compound, space group, system, theory, energy relative to the unstrained cell [meV/atom], "mean in-plane stress, positive in tension [GPa]"
trigonal NbGaF6, No. 149, "+1.6% biaxial strain in the (0001) plane, other dimensions held", DFT-PBEsol, 0.495, 0.259
B3 aluminum antimonide, -, -2.4% biaxial strain in the (001) plane, DFT-r2SCAN, 9.855, -2.290